First-principles data

Within HSE06, Mn2InAl (P4/mmm, #123) is found to have a near-Fermi-level density of states (DOS, window half-width ≈ 0.2 eV) of 0.391 states/eV per atom and a near-EF spin polarization of -53.57 %.
inverse Heusler Fe2CoGe (+2% biaxial (110) strain at constant perpendicular cell length) was studied in WC, where its near-Fermi-level density of states (DOS, window half-width ≈ 0.2 eV) equals 0.521 states/eV per atom, its mean carrier speed at the Fermi energy equals 3.605 10⁵ m/s, its near-EF spin polarization equals 19.62 % and its maximum local spin moment equals 2.660 μB.
CsCl-type CoSi (biaxially strained by -1.5% in the (001) plane) was studied in WC, where its near-Fermi-level density of states (DOS, window half-width ≈ 0.2 eV) equals 0.688 states/eV per atom, its mean carrier speed at the Fermi energy equals 3.110 10⁵ m/s, its near-EF spin polarization equals -41.18 %, its maximum local spin moment equals 0.501 μB and its average in-plane normal stress (+ tensile, − compressive) equals 1.107 GPa.
GeSnS2Te2 (P-3m1, #164) (lattice fixed to that of HfSnS2Te2) was studied in LDA, where its near-Fermi-level density of states (DOS, window half-width ≈ 0.2 eV) equals 0.395 states/eV per atom.